{"formula": "clean surface of amorphous InGaZnO4", "case": "etch step *In + *OH + HF(g) → *In-F + H2O(g) (HF turning OH into H2O, with its F going to In; once the site has reacted with 1 HF), 1.16 nm^2 surface supercell", "xc": "ωB97M-V//r²SCAN+rVV10", "remark": "not checked against measurements; one patch of a glass that a learned potential made", "activation barrier (from the adsorbed state) [eV]": 0.32, "transition-state energy (relative to the separated reactants) [eV]": -0.09, "reverse barrier (from the adsorbed products) [eV]": 0.17, "overall barrier (largest rise from any state to a later one, desorption included) [eV]": 0.40}
{"formula": "5-atom tungsten nucleus on the surface of monolayer WS2", "case": "no reaction with the surface", "xc": "DFT-PBEsol", "remark": "the same calculation in r2SCAN+rVV10 missed its lab check; rests on an intact structure that is metastable against reacting with the surface", "energy of the heaped or upright form less the flat-lying form [eV]": -2.56}
{"formula": "dissociation of adsorbed cyclo[CH(SiCl3)CHCHCHCH] into adsorbed Cp and SiCl3 on the Si-terminated TiSi(210) surface (lattice parameters b < c < a)", "xc": "harmonic transition-state theory on optB88-vdW//rev-vdW-DF2", "remark": "the same calculation in rev-vdW-DF2 missed its lab check on barriers", "log10 of the forward rate constant in s⁻¹ (200 °C)": 4.7, "log10 of the forward rate constant in s⁻¹ (300 °C)": 6.0, "log10 of the forward rate constant in s⁻¹ (400 °C)": 6.9, "log10 of the backward rate constant in s⁻¹ (300 °C, per site at unit coverages)": -8.4, "log10 of the reaction probability per collision from the gas (300 °C)": -2.0}
{"formula": "elemental silicon (Si)", "case": "Fe–B complex (Fe_{i}–B_{Si}), charge state +1, S = 2, approximately Cs symmetry", "xc": "PBEsol on HSE06 geometries", "net spin on all the B atoms [electrons]": 0.09, "net spin on all the Fe atoms [electrons]": 2.25, "net spin on all the Si atoms [electrons]": 1.66}
{"formula": "(111)-oriented germanium in which every top surface atom carries one H atom", "case": "etch step (*Ge)3GeH + NH3(g) → (*Ge)2GeH(NH2) + *GeH (NH3 breaking the Ge-Ge back bond), supercell cross-section 1.25 nm²", "xc": "r²SCAN+rVV10", "remark": "this method missed its lab check on barriers", "activation barrier (from the adsorbed state) [eV]": 2.06, "transition-state energy (relative to the separated reactants) [eV]": 1.93, "reverse barrier [eV]": 0.73, "overall barrier (largest rise from any state to a later one) [eV]": 2.06}
{"formula": "In-Ga-Zn oxide (amorphous, 1:1:2 metal atomic ratio)", "case": "Zn atom (bonded to 4 O at 1.93 to 2.09 Å) (the lower in coupling of 2 such), melt-quench model no. 6, without defects", "xc": "HSE06 on r²SCAN geometries", "remark": "such values missed their lab check; a learned potential made the glass", "quadrupole coupling C_Q of ⁶⁷Zn [MHz]": 18.5}
{"formula": "HF2⁻-mediated B–N bond scission in the SiBN model cluster B(OH)2-NHSiH3 in water", "case": "3 extra explicit H2O, [etchant] = 1 M, associative pathway", "xc": "PBE0-D3(BJ)/SMD//B3LYP-D4", "remark": "this method missed its lab check", "Gibbs energy barrier at 25 °C (largest rise from the reactants or any minimum reached first) [kJ/mol]": 71.9, "log10 of the Eyring rate per bond in s⁻¹ (25 °C, 1 mol/L of etchant)": 0.2}
{"formula": "In-Ga-Zn oxide (amorphous, 4:2:3 metal atomic ratio)", "case": "O atom (bonded to 1 Ga and 2 Zn; 3.10 Å from the defect) at an O vacancy holding one H (charge +1; as H on metal; the missing O was bonded to 2 In and 2 Zn; nearest metals Zn at 1.8 Å, Zn at 1.9 Å, In at 2.0 Å, In at 2.6 Å and In at 3.7 Å)", "xc": "DFT (r2SCAN)", "remark": "not checked against measurements; a learned potential made the glass; without the cell's charged background, about 0.2 eV higher per unit of positive charge; with the core hole its sign may differ", "initial-state O 1s binding-energy shift (relative to its element's mean in the defect-free film) [eV]": -0.20, "initial-state O 1s binding-energy shift (relative to the same atom without the defect) [eV]": 0.18}
{"formula": "ferroelectric lithium metatantalate", "case": "Mg in an interstitial position (Mg_{i})", "xc": "r²SCAN with HSE06 band edges + a polaron self-interaction correction", "remark": "a lower state may be missing; the host's gap is unsure; the guest may have taken a host atom's site", "transition level above valence band (+2/+1) [eV]": 5.00, "transition level below conduction band (+2/+1) [eV]": 0.43}
{"formula": "cyclo[CCHCHCHCHCH](ads) + O(ads) → cyclo[CCCHCHCHCH](ads) + OH(ads) on Ir(211)", "xc": "optB88-vdW//rev-vdW-DF2", "remark": "the same calculation in rev-vdW-DF2 missed its lab check", "activation barrier from the separately adsorbed reactants [eV]": 1.57}
{"formula": "amorphous Ga-Zn-O with Ga:Zn = 5:1", "case": "O vacancy holding one H (charge 0; as H on metal; the missing O was bonded to 3 Ga; nearest metals Ga at 1.8 Å, Ga at 1.9 Å, Ga at 2.3 Å, Ga at 2.9 Å and Ga at 3.3 Å)", "xc": "LAK on r²SCAN geometries", "remark": "not checked against measurements; a learned potential made the glass; this form is never the stable one in HSE06", "standard deviation of the whole ESR pattern from In, Ga and H hyperfine splittings [mT]": 70.9, "standard deviation of the whole ESR pattern from In, Ga and H hyperfine splittings (without the nucleus that adds most) [mT]": 23.8, "participation ratio of the spin (as a share of a cell of about 170 atoms)": 0.043}
{"formula": "clean ruthenium (0001) surface", "case": "(cyclopentadienyl)tris(dimethylamido)hafnium adsorbed on a full inhibitor layer of trimethoxy(propyl)silane (bound by Si(nPr)(OMe)3 → SiC6H15O3* + ½ H2; 1.9 per nm²), simulation cell cross-section 1.57 nm²", "xc": "transition-state theory on optB88-vdW//r²SCAN+rVV10", "remark": "not checked against measurements; with estimated vibrations", "Arrhenius activation energy of molecular desorption (250 °C) [eV]": 0.86, "log10 of the rate constant of molecular desorption in s⁻¹ (150 °C)": 8.8, "log10 of the rate constant of molecular desorption in s⁻¹ (250 °C)": 10.8, "log10 of the rate constant of molecular desorption in s⁻¹ (350 °C)": 12.1}
{"formula": "gas-phase dissociative ionization e⁻ + ZnMe(Me-amd) → Zn(Me-amd) + CH3⁺ + 2 e⁻", "case": "Me-amd: N,N'-dimethylacetamidinato", "xc": "PBE0-D3(BJ)//ωB97X-D3(BJ)", "remark": "not checked against measurements", "thermochemical threshold energy at 0 K [eV]": 13.05}
{"formula": "the Rh adatom on Si-terminated B20 RhSi(110)", "case": "ideal cut, lowest-energy termination", "xc": "r²SCAN + transition-state theory with r²SCAN vibrations", "remark": "this method missed its lab check on pure metals' adatoms; uses lower magnetic states in which it wasn't relaxed", "log10 of the defect's own diffusion coefficient in cm²/s at 300 °C (along [001])": -8.2, "log10 of the surface mass-transport diffusivity δD in cm³/s at 100 °C (along [001], stoichiometric crystal)": -35.3, "log10 of the surface mass-transport diffusivity δD in cm³/s at 300 °C (along [001], stoichiometric crystal)": -26.7, "log10 of the surface mass-transport diffusivity δD in cm³/s at 400 °C (along [001], stoichiometric crystal)": -24.4}
{"formula": "gas-phase reaction GeCl3(OCH2CF3) → GeCl3 + OCH2CF3", "xc": "r²SCAN-D4//PBE0-D3(BJ)", "remark": "not checked against measurements", "bond dissociation enthalpy at 298 K [kJ/mol]": 326.1}
{"formula": "H-covered Si0.75Ge0.25(001)-2×1, strained to the lattice of Si (−1.0%)", "case": "reaction H* + H* → H2(g) (recombinative desorption) at the two atoms of one dimer (Ge-H and Ge-H), 2.36 nm² cell", "xc": "transition-state theory on RPBE//r²SCAN+rVV10", "remark": "r2SCAN+rVV10 missed its lab check on barriers; one random arrangement of the alloy", "log10 of the rate constant of crossing the barrier in s⁻¹ (400 °C)": -1.2, "log10 of the rate constant of crossing the barrier in s⁻¹ (600 °C)": 2.2, "log10 of the rate constant of crossing the barrier in s⁻¹ (800 °C)": 4.4, "log10 of the rate constant of crossing the barrier in s⁻¹ (1000 °C)": 5.9}
{"formula": "the gas-phase reaction Ti(NHMe)4 → TiH(NHMe)3 + HN=CH2", "xc": "transition-state theory on r²SCAN-D4//ωB97M-V", "remark": "not checked against measurements; the saddle lies below the separated products", "log10 of the high-pressure rate constant in s⁻¹ (200 °C)": -8.1, "log10 of the high-pressure rate constant in s⁻¹ (300 °C)": -4.5, "log10 of the high-pressure rate constant in s⁻¹ (400 °C)": -2.0}
{"formula": "gas-phase reaction BMe2(NSi2H6) → BMe2 + NSi2H6", "case": "NSi2H6: disilylamido", "xc": "PBE0-D3(BJ)", "B-N distance to the leaving ligand in the reactant [Å]": 1.434, "total Wiberg-Mayer bond order to the leaving ligand": 1.25, "relaxed force constant of the bond that breaks [N/m]": 512, "Bader charge on the leaving ligand in the reactant [e]": -0.74, "electronic dissociation energy to unrelaxed fragments [kJ/mol]": 583}
{"formula": "In-Ga-Zn oxide (amorphous, 1:3:6 metal atomic ratio)", "case": "O atom (bonded to 1 In, 1 Ga and 1 Zn; 3.67 Å from the defect) at interstitial H (charge -1; as a hydroxyl; nearest metals Ga at 2.3 Å, Zn at 2.4 Å, Zn at 2.5 Å, Zn at 2.6 Å and Zn at 2.6 Å)", "xc": "DFT (r2SCAN)", "remark": "not checked against measurements; a learned potential made the glass; metals trap two of the electrons, and in HSE06 such forms are almost never as stable as charge +1; includes a lasting rearrangement of the glass; without the cell's charged background, about 0.2 eV higher per unit of positive charge; with the core hole its sign may differ", "initial-state O 1s binding-energy shift (relative to its element's mean in the defect-free film) [eV]": -0.29, "initial-state O 1s binding-energy shift (relative to the same atom without the defect) [eV]": -0.38}
{"formula": "α-cristobalite SiO2(101) with 4.9 single silanols per nm²", "case": "C atom (bonded to 3 H and Al; one of 2 alike) of intact adsorbed AlMe2F, coverage 0.61 per nm²", "xc": "PBEsol ΔSCF on r²SCAN+rVV10 geometries", "remark": "its lab check passed, but had no case like this", "core-level C 1s binding energy (from the vacuum level of the adsorbate-free surface, calibrated to one measured line) [eV]": 288.86}
{"formula": "COOH surface species on an WSi2(112) slab (tetragonal, Si-terminated)", "xc": "rev-vdW-DF2", "shortest bond from adsorbate O to surface Si [Å]": 1.74, "shortest bond from adsorbate C to surface W [Å]": 2.23, "shortest bond from adsorbate C to surface Si [Å]": 2.29, "longest O-C bond length within the adsorbate [Å]": 1.33, "O-H bond length within the adsorbate [Å]": 1.01}
{"formula": "aqueous C4H3O5³⁻", "case": "singlet; ligand, in any protonation state: L-malate", "xc": "ωB97M-V/SMD//B3LYP-D4 with no outer waters", "HOMO energy [eV]": -7.855, "LUMO energy (may be a diffuse state) [eV]": 1.243, "continuum solvation energy [kJ/mol]": -1872.7, "dipole moment (about the center of mass) [D]": 4.32}
{"formula": "the gas-phase dissociative electron attachment e⁻ + Zn(CH2SiMe3)Cl → Zn(CH2SiMe3)⁻ + Cl", "xc": "PBE0-D3(BJ)//ωB97X-D3(BJ)", "remark": "not checked against measurements", "thermochemical threshold energy at 0 K [eV]": 3.59}
{"formula": "gas-phase dissociative electron attachment e⁻ + WF5(OtBu) → WF4(OtBu)⁻ + F", "xc": "r²SCAN-D4//ωB97X-D3(BJ)", "remark": "not checked against measurements", "thermochemical threshold energy at 0 K [eV]": 4.03}
{"formula": "CsCl-type CaHg", "case": "cell and coordinates from the r²SCAN meta-GGA", "xc": "hybrid DFT (HSE06)", "product ρλ of resistivity and mean free path (constant mean free path) [×10⁻¹⁶ Ω m²]": 10.3}
{"formula": "S substituting for Si at the Σ9 (221)[1-10] symmetric tilt grain boundary in fluorite CoSi2", "case": "areal solute density 0.79 atoms/nm²", "xc": "DFT-PBEsol", "remark": "not checked against measurements", "segregation energy from the same sort of site in bulk CoSi2 (negative if bound) (most stable site) [eV]": -0.72}
{"formula": "SiO + OH dissociation channel of the isolated SiO(OH) molecule", "xc": "B2GP-PLYP-D3(BJ)//ωB97X-D3(BJ)", "remark": "not checked against measurements", "bond dissociation energy at 0 K [eV]": 2.60}
{"formula": "gas-phase dissociative electron attachment e⁻ + LaHEt2 → LaEt2 + H⁻", "xc": "ωB97M-V//ωB97X-D3(BJ)", "remark": "not checked against measurements", "thermochemical threshold energy at 0 K [eV]": 2.35}
{"formula": "gas-phase reaction SbMe2(SiH3) → SbMe2 + SiH3", "xc": "ωB97M(2)//PBE0-D3(BJ)", "bond dissociation enthalpy at 298 K [kJ/mol]": 246.9}
{"formula": "gallium(III) arsenide (GaAs)", "case": "Si–N complex (Si_{Ga}–N_{As}), q = -1", "xc": "DFT (r2SCAN)", "remark": "such values missed their lab check; one k-point can split like atoms by about 0.3 eV", "initial-state As 3d binding-energy shift from the perfect crystal (mean over 2 atoms 2.7 Å from the defect's centre) [eV]": -0.08, "initial-state As 3d binding-energy shift from the perfect crystal (one atom 2.9 Å from the defect's centre) [eV]": -0.90, "initial-state As 3d binding-energy shift from the perfect crystal (mean over 2 atoms 4.2 Å from the defect's centre) [eV]": -0.32, "initial-state As 3d binding-energy shift from the perfect crystal (mean over 2 atoms 4.4 Å from the defect's centre) [eV]": -0.29}
{"formula": "the gas-phase dissociation CHF2CHF2 → CHF2CHF + F", "case": "parent molecule: 1,1,2,2-tetrafluoroethane", "xc": "PBE0-D3(BJ)//ωB97X-D3(BJ)", "remark": "not checked against measurements", "bond dissociation energy at 0 K [eV]": 4.93}
{"formula": "an extra H atom in amorphous Ru50Ta50", "case": "in one cell, at the most stable site, with nearby atoms Ta 1.95, Ta 1.97, Ta 1.98, Ta 2.08 Å away, without zero-point energy", "xc": "PBEsol on rescaled r²SCAN geometries", "remark": "the same calculation in r2SCAN missed its lab check on diffusion barriers; a learned potential made the glass", "solution energy at the most stable site (per atom, from H2 gas) [eV]": -0.58}